Computed values

gas-phase adduct of MoF₅ with H₂O₂ preceding protonolysis to Mo(OOH)F₄ and HF, calculated as a doublet by PW6B95-D3(BJ)//ωB97X-D3(BJ) (remark: not checked against measurements) -> enthalpy at 298 K relative to the separated reactants -75.0 kJ/mol
the product complex of the gas-phase silylation Sc(N(CH3)2)3 + Si2H6 → Sc(N(CH3)2)2(SiH3) + SiH3N(CH3)2, singlet by r²SCAN-D4//ωB97X-D3(BJ) (remark: not checked against measurements) -> enthalpy at 298 K relative to the separated reactants -70.7 kJ/mol
the product complex of the gas-phase ligand exchange Ta(CH3O)2(CH3)3 + Al(CH3)3 → Ta(CH3O)(CH3)4 + Al(CH3O)(CH3)2, singlet by PW6B95-D3(BJ)//ωB97X-D3(BJ) (remark: not checked against measurements) -> enthalpy at 298 K relative to the separated reactants -97.8 kJ/mol
gas-phase adduct of Nb(CH₃O)₃F₂ with CH₃OH preceding protonolysis to Nb(CH₃O)₄F and HF, multiplicity = 1 by PW6B95-D3(BJ)//ωB97X-D3(BJ) (remark: not checked against measurements) -> enthalpy at 298 K relative to the separated reactants -63.6 kJ/mol
reactant-side complex along the gas-phase abstraction path from AlCl₃ + GeH₃ to AlCl₂ + GeH₃Cl, calculated as a doublet by PW6B95-D3(BJ)//ωB97X-D3(BJ) (remark: not checked against measurements) -> enthalpy at 298 K relative to the separated reactants -47.4 kJ/mol
intermediate formed when WH₂(O)Cl₂ undergoes gas-phase ligand exchange with BH₃ to yield WH₃(O)Cl and BH₂Cl, singlet state, old and new bonds both present by r²SCAN-D4//ωB97X-D3(BJ) (remark: not checked against measurements) -> enthalpy at 298 K relative to the separated reactants -94.2 kJ/mol
gas-phase adduct of WO(NH₂)₂F₂ with NH₃ preceding protonolysis to WO(NH₂)₃F and HF, multiplicity = 1 by PW6B95-D3(BJ)//ωB97X-D3(BJ) (remark: not checked against measurements) -> enthalpy at 298 K relative to the separated reactants -69.4 kJ/mol
the reactant complex of the gas-phase protolysis AlCl2F + HF → AlClF2 + HCl, singlet by PBE0-D3(BJ)//ωB97X-D3(BJ) (remark: not checked against measurements) -> enthalpy at 298 K relative to the separated reactants -57.4 kJ/mol
gas-phase complex formed between IrCl(CO)₃ and (CH₃)₃CNH₂ before protolysis releases HCl and leaves Ir((CH₃)₃CNH)(CO)₃, multiplicity = 1 by ωB97M-V//ωB97X-D3(BJ) (remark: not checked against measurements) -> enthalpy at 298 K relative to the separated reactants -35.2 kJ/mol
gas-phase adduct of MoO₂(OH)Cl with H₂O preceding protonolysis to MoO₂(OH)₂ and HCl, multiplicity = 1 by ωB97M-V//ωB97X-D3(BJ) (remark: not checked against measurements) -> enthalpy at 298 K relative to the separated reactants -36.7 kJ/mol
the product complex of the gas-phase ligand exchange TaI5 + GeH4 → TaHI4 + GeH3I, singlet by ωB97M-V//ωB97X-D3(BJ) (remark: not checked against measurements) -> enthalpy at 298 K relative to the separated reactants -7.4 kJ/mol
gas-phase adduct of WCl₄F with HF preceding protonolysis to WCl₃F₂ and HCl, calculated as a doublet by PBE0-D3(BJ)//ωB97X-D3(BJ) (remark: not checked against measurements; strong spin-orbit coupling is left out) -> enthalpy at 298 K relative to the separated reactants -22.5 kJ/mol
product complex of the gas-phase protolysis Rh(hfac)(CO)2 + HCl → RhCl(CO)2 + Hhfac, singlet; Hhfac: hexafluoroacetylacetone (enol), hfac: hexafluoroacetylacetonate by PBE0-D3(BJ)//ωB97X-D3(BJ) (remark: not checked against measurements) -> enthalpy at 298 K relative to the separated reactants -12.4 kJ/mol
product complex of the gas-phase ligand exchange Sc(N(CH3)2)3 + Al(CH3)3 → Sc(N(CH3)2)2(CH3) + Al(N(CH3)2)(CH3)2, multiplicity = 1 by ωB97M-V//ωB97X-D3(BJ) (remark: not checked against measurements) -> enthalpy at 298 K relative to the separated reactants -229.1 kJ/mol
gas-phase adduct of TaFI₄ with HF preceding protonolysis to TaF₂I₃ and HI, multiplicity = 1 by PW6B95-D3(BJ)//ωB97X-D3(BJ) (remark: not checked against measurements) -> enthalpy at 298 K relative to the separated reactants -22.6 kJ/mol
reactant complex of the gas-phase oxidative addition MoHCp(CO)2 + Si2H6 → MoH(SiH3)2Cp(CO)2, multiplicity = 1 by ωB97M-V//ωB97X-D3(BJ) (remark: not checked against measurements) -> enthalpy at 298 K relative to the separated reactants -138.4 kJ/mol
intermediate in the gas-phase protonolysis reaction IrF₆ + PH₃ → Ir(PH₂)F₅ + HF, quartet state, no reacting bonds besides the old Ir-F and the new H-F by ωB97M-V//ωB97X-D3(BJ) (remark: not checked against measurements; strong spin-orbit coupling is left out) -> enthalpy at 298 K relative to the separated reactants -48.5 kJ/mol
an intermediate of the gas-phase protolysis SiH2INH2 + NH3 → SiH2(NH2)2 + HI, singlet, whose only reacting bonds are the old H-N and the new Si-N by ωB97M-V//ωB97X-D3(BJ) (remark: not checked against measurements) -> enthalpy at 298 K relative to the separated reactants -1.3 kJ/mol
reactant complex of the gas-phase protolysis NiH(tmeda)Cl + H2 → NiH2(tmeda) + HCl, triplet; tmeda: tetramethylethylenediamine by PBE0-D3(BJ)//ωB97X-D3(BJ) (remark: not checked against measurements; a ground state's spin is unsure) -> enthalpy at 298 K relative to the separated reactants -1.9 kJ/mol
the reactant complex of the gas-phase ligand exchange MoBr4 + SiCl4 → MoBr3Cl + SiBrCl3, triplet by PW6B95-D3(BJ)//ωB97X-D3(BJ) (remark: not checked against measurements) -> enthalpy at 298 K relative to the separated reactants -15.5 kJ/mol
product complex for the gas-phase protonolysis reaction TaH(CH₃O)₄ + H₂ → TaH₂(CH₃O)₃ + CH₃OH, multiplicity = 1 by r²SCAN-D4//ωB97X-D3(BJ) (remark: not checked against measurements) -> enthalpy at 298 K relative to the separated reactants 94.0 kJ/mol
product complex for the gas-phase protonolysis reaction Si(OCH₃)₃(OH) + H₂O → Si(OCH₃)₂(OH)₂ + CH₃OH, multiplicity = 1 by PW6B95-D3(BJ)//ωB97X-D3(BJ) (remark: not checked against measurements) -> enthalpy at 298 K relative to the separated reactants -28.6 kJ/mol
reactant complex of the gas-phase ligand exchange Rh(EtCp)(CO)2 + Al(CH3)3 → Rh(CH3)(CO)2 + Al(EtCp)(CH3)2, multiplicity = 1 by PBE0-D3(BJ)//ωB97X-D3(BJ) (remark: not checked against measurements) -> enthalpy at 298 K relative to the separated reactants -56.1 kJ/mol
intermediate formed when TiH₃Cl undergoes gas-phase ligand exchange with BH₃ to yield TiH₄ and BH₂Cl, singlet state, old and new bonds both present by r²SCAN-D4//ωB97X-D3(BJ) (remark: not checked against measurements) -> enthalpy at 298 K relative to the separated reactants -90.5 kJ/mol